{"formula": "alpha-quartz silica", "sg": "P3221", "case": "(Zr_{Si} + Zr_{Si}) complex, charge -1, spin 1/2, about C1 symmetry, nucleus: O with 1 Si at 1.59 Å and 1 Zr at 1.97 Å, 1.97 Å from the atom with the most spin", "xc": "hybrid DFT (HSE06)", "remark": "a lower, rearranged state exists", "¹⁷O A-tensor eigenvalue of smallest magnitude [MHz]": -9.38, "intermediate-magnitude principal value of the ¹⁷O hyperfine tensor [MHz]": -9.70, "¹⁷O HFC principal value A_ii (greatest in magnitude) [MHz]": -16.2, "core-polarization contribution to the ¹⁷O isotropic hyperfine coupling constant [MHz]": 1.07}